Calculated properties

Crystal; System; Theory; Remark; Nearest-neighbor N–Si distance [Å]; Radial force constant of the shortest N–Si pair [eV/Å²]; Distance between N and its 2nd closest neighboring Si atom [Å]; Radial N–Si force constant kr (2nd closest neighbouring Si atom) [eV/Å²]; Distance between N and its 3rd closest Si neighbor [Å]; N–Si bond-stretching force constant k (3rd closest Si atom) [eV/Å²]
silicon; N_i center, electrically neutral, paramagnetic with 1 unpaired e⁻; HSE06; from a small supercell, whose images affect the defect strongly; 1.72; 20.8; 1.76; 14.5; 1.77; 14.1